DFT results

Be2Cd3STe4 (Imm2, #44) / HSE12s / orientationally averaged effective hole mass (harmonic average) 0.449 m_e / G_Hill 23.72 GPa / aggregate Young's modulus Y (VRH) 61.42 GPa / highest Γ-point phonon frequency of the simulation cell 528.9 cm-1 / enthalpy of mixing ΔH_mix from the Imm2 end members Be5STe4 and Cd5STe4 27.61 meV atom⁻¹ / Poisson's ratio (Voigt–Reuss–Hill average) 0.295